DFT results

r2SCAN meta-GGA gives amorphous In_5Mg_1O_x (remark: a learned potential made the glass; not checked against measurements) a population of 4-fold Mg sites as a share of all Mg of 13 %, a population of 5-fold Mg sites as a share of all Mg of 67 % and a population of 6-fold Mg sites as a share of all Mg of 20 %.